formula, space group, case, functional, longest distance from Ni to its first shell of neighbours [Å], change in volume [%]
Fe4Co2PtNi3, Amm2, at 6 GPa, r2SCAN, 2.589, -3.045